First-principles data

Compound; Symmetry; Theory; Result
Fe2Ir4GaAl; P4/mmm; DFT (r2SCAN); E_f -0.48 eV atom⁻¹
AgH4Te; C2/m, no. 12; r²SCAN+rVV10 shifted to the HSE06 gap; "theoretical onset energy in excess of the band gap E_g 0.45 eV; direct optical absorption onset E_onset at 10 μm⁻¹ 3.23 eV; direct absorption coefficient at 589 nm 7.2 per μm; theoretical maximum power conversion efficiency of a 0.5 μm thick solar cell from direct absorption 14.3 %"
La3SnO3; C2/m, no. 12; DFT (r2SCAN); "d(log moment)/d(log volume) -4.40; bulk modulus under hydrostatic loading 79.3 GPa"
C28H18N6O10Zn2; P-1, no. 2; r²SCAN+rVV10; "effective hole mass along a direction 19 degrees from the crystallographic b axis 4.4 mₑ; hole effective mass at 27° from [110] 6.8 mₑ"